PuTiCl6 (space group C2/m) by r²SCAN+U+rVV10 -> formation energy from the elements -2.09 eV per atom
monoclinic Cs2NaO4P (space group P2_1/m) by r2SCAN -> formation energy from the elements -2.38 eV per atom
C2H6ClN3OS (space group P21/c) by r²SCAN+rVV10 -> formation energy from the elements -0.36 eV per atom
hexagonal AuCuMg3PdY3 (space group P-6) by r2SCAN -> formation energy from the elements -0.55 eV per atom
monoclinic AgCsF6K (space group C2) by r2SCAN -> formation energy from the elements -1.97 eV per atom
tetragonal Pd14VZn (space group P4/mmm) by r2SCAN -> formation energy from the elements -0.17 eV per atom
rhombohedral IrLi6O6Rb (space group R-3m) by r2SCAN -> formation energy from the elements -1.74 eV per atom
orthorhombic NpO4Zn (space group Cmmm) by r²SCAN+U -> formation energy from the elements -2.47 eV per atom
cubic GeIr2Mg (space group Fm-3m) by r2SCAN -> formation energy from the elements -0.35 eV per atom
MnNi5Ga2 (space group I4/mmm) by r2SCAN -> formation energy from the elements -0.26 eV per atom
CsTlUBr6 (space group P-31c) by r²SCAN+U -> formation energy from the elements -1.61 eV per atom
cubic Fe15Ir (space group Pm-3m) by r2SCAN -> formation energy from the elements -0.05 eV per atom
tetragonal B2GeRu5Y2 (space group P4/mbm) by r2SCAN -> formation energy from the elements -0.51 eV per atom
monoclinic B2Ba2ClLuO6 (space group P2_1/m) by r2SCAN -> formation energy from the elements -3.18 eV per atom
orthorhombic GeNi6Zn5 (space group Immm) by r2SCAN -> formation energy from the elements -0.26 eV per atom
orthorhombic Cu2GeHf (space group Cmcm) by r2SCAN -> formation energy from the elements -0.32 eV per atom
tetragonal CuLa3Ru2 (space group P4/mmm) by r2SCAN -> formation energy from the elements -0.14 eV per atom
monoclinic BiSe3Si2Y6 (space group C2/m) by r²SCAN+rVV10 -> formation energy from the elements -1.55 eV per atom
C6H8NO3P (space group P21) by r²SCAN+rVV10 -> formation energy from the elements -0.57 eV per atom
hexagonal Lu5Pb3 (space group P6_3/mcm) by r2SCAN -> formation energy from the elements -0.58 eV per atom
tetragonal Nb4TiZn (space group P4/mmm) by r2SCAN -> formation energy from the elements 0.01 eV per atom
NpSeBr (space group Pmmn) by r²SCAN+rVV10 -> formation energy from the elements -1.85 eV per atom
tetragonal CaFeNP (space group P4/nmm) by r2SCAN -> formation energy from the elements -1.02 eV per atom
orthorhombic La2Te5Zr (space group Pnma) by r²SCAN+rVV10 -> formation energy from the elements -1.58 eV per atom
Bi2SF4 (space group P42/mnm) by r2SCAN -> formation energy from the elements -2.04 eV per atom
Sr2Ag3AuIn4 (space group P-4m2) by r2SCAN -> formation energy from the elements -0.40 eV per atom
monoclinic Cs2O7P2Rb2 (space group C2/m) by r2SCAN -> formation energy from the elements -2.41 eV per atom
Zr3Rh (space group I-42m) by r2SCAN -> formation energy from the elements -0.44 eV per atom
monoclinic Ag2K2O6Te (space group C2/m) by r2SCAN -> formation energy from the elements -1.03 eV per atom
orthorhombic Rh6Ti5Zr (space group Cmmm) by r2SCAN -> formation energy from the elements -0.80 eV per atom
NaTi2I6 (space group C2) by r²SCAN+U+rVV10 -> formation energy from the elements -1.05 eV per atom
tetragonal BaK2Nb2O7 (space group I4/mmm) by r2SCAN -> formation energy from the elements -2.88 eV per atom